First-principles data

alpha-aluminium oxide, Pb dopant on an Al site (Pb(Al)), charge +1, atom: O with 3 Al at 1.84 to 2.00 Å and 1 Pb at 2.03 Å, 2.0 Å from the defect; r2SCAN; Bader charge of O (ground state) -1.45 e; change in the Bader charge of O (from the perfect crystal) 0.22 e
α-quartz silicon(IV) oxide (P3_221, trigonal), Hf–O defect pair (Hf(Si)–O(i)), charge 0, atom: O with 1 O at 1.54 Å, 1 Si at 1.69 Å and 1 Hf at 2.14 Å, bonded to the defect's own O; r2SCAN; Bader charge of O (ground state) -0.87 e; change in the Bader charge of O (from the perfect crystal) 0.75 e
baddeleyite-type hafnium dioxide, Ti–O defect pair (Ti(Hf)–O(i)), charge -2, on the O site with 3 Hf at 2.04 to 2.14 Å; r2SCAN; Bader charge of O (one atom 0.6 Å from the defect's centre) -1.30 e; Bader charge of Hf (one atom 1.5 Å from the defect's centre) 2.62 e; Bader charge of O (one atom 2.1 Å from the defect's centre) -1.20 e; Bader charge of Hf (one atom 2.3 Å from the defect's centre) 2.63 e; Bader charge of O (mean over 2 atoms 2.4 Å from the defect's centre) -1.29 e; Bader charge of Hf (one atom 2.4 Å from the defect's centre) 2.63 e